DFT results

r²SCAN+rVV10 predicts that a-Ti0.81Hf0.11Bi0.08O1.96 (remark: a learned potential made the glass) has a mean Born charge (Bi) of 4.66 e, a mean Born charge (Hf) of 5.44 e, a mean Born charge (O) of -2.68 e and a mean Born charge (Ti) of 5.27 e.